With BLYP, we obtain for RhSn2 (I4/mcm, tetragonal) ((110) in-plane biaxial strain of -1%) a density of states within about 0.2 eV of the Fermi energy of 0.394 states/eV per atom.
Calculations on FeNbF6 (Fm-3m, cubic) (ferromagnetically ordered) with DFT (PBEsol) yield a net spin moment of 0.38 μB/atom.
Calculations on Pd4AuCuSn2 (Pmmm, orthorhombic) with DFT (r2SCAN) yield a lowest Γ-point phonon frequency excluding acoustic modes (imaginary reported as negative) of 49.33 cm-1.
With HSE06+D3(BJ), we obtain for HfZrVS6 (R3, rhombohedral) (fixed HfZrVSe6 cell) a theoretical VBM–CBM gap of 0.00 eV.
With DD-RSH-CAM, we obtain for Mg2TiSiN4 (Pmn21, orthorhombic) ((001) in-plane biaxial strain of +1.5%) a theoretical VBM–CBM gap of 4.62 eV.
Calculations on thiourea (CH4N2S) phase VI (at p = 2 GPa) with r2SCAN+D3(BJ)-ATM yield a cell volume per atom of 9.4 A^3/atom.
Calculations on Ga4Se3S (P63mc, hexagonal) (at p = 3 GPa) with rev-vdW-DF2 yield a directional harmonic mean hole mass ⟨1/m_h*⟩⁻¹ of 0.212 m₀.
With WC, we obtain for lithium gallium nitride (Ia-3, cubic) a directional harmonic mean hole mass ⟨1/m_h*⟩⁻¹ of 0.681 m₀.
With AM05, we obtain for BaMg2LaFe (P4/mmm, tetragonal) a formation enthalpy of 0.13 eV/atom.
With r2SCAN+D3(BJ), we obtain for C4H9NO4Se (Pc, monoclinic) (at p = 4.5 GPa) a unit-cell edge length a of 6.361 Å, a b of 4.619 Å, a unit cell dimension c of 11.72 Å, a density of 2.295 g/cm³, an average nearest-neighbor distance of 1.151 Å and a min. Se–1NN distance of 1.924 Å.
Calculations on AgCu5 (R32, rhombohedral) with DFT (PBEsol) yield a theoretical VBM–CBM gap of 0.00 eV.
With DFT (r2SCAN), we obtain for HfTiFe3Sb2 (R3m, rhombohedral) (fixed HfTiFe3As2 cell) a photon energy at which the absorption coefficient reaches 10 μm⁻¹ of 1.396 eV, a reflectance R at λ = 589 nm of 51.39 %, a 589 nm refractive index of 5.276, an extinction coefficient κ (λ = 589 nm) of 2.007, a 193 nm refractive index of 1.917 and an extinction coefficient κ (λ = 193 nm) of 2.172.